Within HSE, a regular Si-Si bond with added 2 H near the interface of SiO2 on Si(001) (in the amorphous SiO2, 0.2 Å away from interface 2) (remark: one site in one model; shallow levels aren't counted) is found to have a stable defect charge state q from VBM to CBM of Si of 0.00 e.